First-principles data

zinc-blende GeSi (space group F-43m) was studied in DFT (r2SCAN), where its volume per atom equals 21 Å^3/atom.

trigonal InGaTe2 (space group P-3m1) was studied in r2SCAN+rVV10, where its volume per atom equals 33 Å^3/atom.

RbCu2PaS4 (space group C2/m) was studied in DFT (r2SCAN), where its volume per atom equals 24 Å^3/atom.

Within DFT (r2SCAN), monoclinic Hf5In2B8 (space group C2/m) is found to have a volume per atom of 12 Å^3/atom.